Formula; System; Method; Remark; Height of the middle anion above the metals' mean at s = 2.04 Å [Å]; Height of the middle anion above the metals' mean at s = 2.33 Å [Å]
Ga₂Se₃ monolayer in the α-In₂Se₃ structural family; at +2% biaxial strain, uniform polarization reversal at fixed lattice, starting with the fourfold metal below and sixfold above, s is the path length over all atoms; r²SCAN+rVV10; not checked against measurements; 0.05; 0.00